Simulation summary

Si (Fd-3m), Ni on Si's site at the 30° Shockley partial, Burgers vector 1/6⟨112⟩, line along ⟨110⟩, glide plane (111), core structure: glide set, with its core atoms paired along the line, one defect per 15.4 Å of line | DFT (r2SCAN) (remark: this method missed its lab check) | Eb to the dislocation (Eb > 0 attractive), EF − E_VBM = 0.14 eV: 1.01 eV | Eb to the dislocation (Eb > 0 attractive), EF − E_VBM = 0.73 eV: 1.06 eV
W (Im-3m), Nb on W's site at the ⟨100⟩ edge dislocation, Burgers vector ⟨100⟩, line along ⟨011⟩, glide plane (011), one defect per 8.9 Å of line | DFT (PBEsol) (remark: the same calculation in r2SCAN missed its lab check) | defect–dislocation binding energy, positive for attraction: 0.49 eV
Mo (Im-3m), interstitial B at the 1/2⟨111⟩ 71° mixed dislocation, Burgers vector 1/2⟨111⟩, line along ⟨111⟩, glide plane (110), one defect per 8.1 Å of line | DFT (PBEsol) (remark: the same calculation in r2SCAN missed its lab check in other metals) | defect–dislocation binding energy, positive for attraction: 2.37 eV
GaAs (F-43m), interstitial H at the Ga core of the 90° Shockley partial, Burgers vector 1/6⟨112⟩, line along ⟨110⟩, glide plane (111), core structure: glide set, with the double-period reconstruction, one defect per 16.0 Å of line | DFT (r2SCAN) (remark: this method missed its lab check in Si; includes the potential of a charged line, which depends on the cell) | defect–dislocation binding energy for q = +1, positive for attraction: 1.54 eV
SiC (P63mc), Sn on Si's site at the C core of the basal 90° Shockley partial, 4H polytype, Burgers vector 1/3⟨1-100⟩, line along ⟨11-20⟩, glide plane (0001), core structure: glide set, with the double-period reconstruction, one defect per 12.3 Å of line | HSE06 on r²SCAN geometries (remark: the same calculation in r2SCAN missed its lab check in Si) | defect–dislocation binding energy for q = 0, positive for attraction: 0.96 eV
GaN (P63mc), interstitial Li at the threading mixed (a+c) dislocation, Burgers vector 1/3⟨11-23⟩, line along [0001], glide plane (1-100), lowest core structure found, one defect per 10.4 Å of line | dielectric-dependent r²SCAN hybrid on r²SCAN geometries (remark: the same calculation in r2SCAN missed its lab check in Si; may not be converged with the cell's size) | defect–dislocation binding energy for q = +1, positive for attraction: 1.94 eV
Cu (Fm-3m), Pt on Cu's site at the 1/2⟨110⟩ 60° dislocation, b = 1/2⟨110⟩, line direction ⟨110⟩, slip plane (111), defect spacing of 7.6 Å along the line | RPBE on PBEsol geometries (remark: the same calculation in r2SCAN missed its lab check) | defect–dislocation binding energy, positive for attraction: 0.09 eV